{"formula": "solid Ti(C5Me5)(C3H3N2)Cl2 (C3H3N2 has SMILES c1cn[n-]c1)", "case": "P21/c molecular crystal with 4 formula units in the primitive unit cell", "xc": "PBE0-D4//rev-vdW-DF2", "remark": "the same calculation in rev-vdW-DF2 missed its lab check on differences between like compounds", "electronic energy change on sublimation (no vibrational terms) [kJ/mol]": 112.9, "sublimation enthalpy at 298 K from the static energy with a −2RT correction [kJ/mol]": 107.9, "van der Waals (D4) contribution to the static-lattice sublimation energy [kJ/mol]": 110.7}
{"formula": "the sublimation 1/2 Ti2(C6H12O2)2(dmae)4(s) → TiC14H32N2O4(g) (C6H12O2 has SMILES CC(C)([O-])C(C)(C)[O-])", "case": "molecular crystal, space group P-1, 1 formula unit per primitive cell", "xc": "r2SCAN-D4//rev-vdW-DF2", "remark": "the same calculation in rev-vdW-DF2 missed its lab check on differences between like compounds", "electronic energy change on sublimation (no vibrational terms) [kJ/mol]": 106.3, "sublimation enthalpy at 298 K from the static energy with a −2RT correction [kJ/mol]": 101.3}
{"formula": "solid BiCl3", "case": "molecular crystal, space group Pnma", "xc": "rev-vdW-DF2", "remark": "this method missed its lab check on differences between like compounds; the crystal's bond lengths may be wrong, to judge by measurements; the molecule's bonding changes as it leaves the crystal; this functional's sublimation energies depend on the pseudopotentials", "electronic energy change on sublimation (no vibrational terms) [kJ/mol]": 123.8, "molar enthalpy of sublimation at T = 298 K [kJ/mol]": 119.1, "energy cost of breaking up the lattice into free molecules without geometry relaxation [kJ/mol]": 195.9, "ΔE_intra (crystal conformation → relaxed gas-phase conformation) [kJ/mol]": -72.1}
{"formula": "solid Nb(C5H15N2Si)2(NHtBu)(NtBu) (C5H15N2Si has SMILES CN(C)[N-][Si](C)(C)C)", "case": "molecular crystal, sp. gr. P21/c, Z_prim = 4, one ordered configuration of the disordered crystal", "xc": "r2SCAN-D4//rev-vdW-DF2", "remark": "the same calculation in rev-vdW-DF2 missed its lab check on differences between like compounds", "electronic energy change on sublimation (no vibrational terms) [kJ/mol]": 113.0, "sublimation enthalpy at 298 K from the static energy with a −2RT correction [kJ/mol]": 108.0, "van der Waals (D4) contribution to the static-lattice sublimation energy [kJ/mol]": 85.8}
{"formula": "solid C12H32N4Si (SMILES CC(C)N[Si](NC(C)C)(NC(C)C)NC(C)C)", "case": "molecular crystal, space group C2, 1 formula unit per primitive cell", "xc": "r2SCAN-D4//rev-vdW-DF2", "remark": "the same calculation in rev-vdW-DF2 missed its lab check on differences between like compounds", "electronic energy change on sublimation (no vibrational terms) [kJ/mol]": 122.3, "molar enthalpy of sublimation at T = 298 K [kJ/mol]": 116.5, "van der Waals (D4) contribution to the static-lattice sublimation energy [kJ/mol]": 71.3}
{"formula": "solid [In(acac)3] complex", "case": "molecular crystal, P21/c symmetry, primitive-cell Z = 4, hypothetical structure with the Cr analogue as template", "xc": "r2SCAN-D4//rev-vdW-DF2", "remark": "the same calculation in rev-vdW-DF2 missed its lab check on differences between like compounds", "electronic energy change on sublimation (no vibrational terms) [kJ/mol]": 131.6, "molar enthalpy of sublimation at T = 298 K [kJ/mol]": 127.3, "van der Waals (D4) contribution to the static-lattice sublimation energy [kJ/mol]": 79.5}
{"formula": "solid Cr(CH2SiMe3)4 (CH2SiMe3 has SMILES C[Si](C)(C)[CH2-])", "case": "molecular crystal, space group C2/c, 2 formula units per primitive cell, an ordered model of a disordered crystal", "xc": "r2SCAN+rVV10//rev-vdW-DF2", "remark": "the same calculation in rev-vdW-DF2 missed its lab check on differences between like compounds", "electronic energy change on sublimation (no vibrational terms) [kJ/mol]": 104.8, "sublimation enthalpy at 298 K from the static energy with a −2RT correction [kJ/mol]": 99.9}
{"formula": "solid Ni(C12H28NP2Se2)2 (C12H28NP2Se2 has SMILES CC(C)P(=[Se])(N=P([Se-])(C(C)C)C(C)C)C(C)C)", "case": "P-1 molecular crystal with 2 formula units in the primitive unit cell", "xc": "r2SCAN+rVV10//rev-vdW-DF2", "remark": "the same calculation in rev-vdW-DF2 missed its lab check on differences between like compounds", "electronic energy change on sublimation (no vibrational terms) [kJ/mol]": 220.0, "sublimation enthalpy at 298 K from the static energy with a −2RT correction [kJ/mol]": 215.0}